Simulation summary

According to r²SCAN+rVV10, P4/mmm FePt(001) on P-43m Cu3TaS4(100) has a shortest film–substrate distance of 2.36 angstrom and an interface dipole (ID) of -0.396 eV. At the r²SCAN+rVV10 with HSE06 band edges level, Na₂O (110) on top of SrBi₂Ta₂O₉ (100) shows a VBO (Na₂O − SrBi₂Ta₂O₉) of 0.325 eV and a CBO (Na₂O − SrBi₂Ta₂O₉) of 0.182 eV.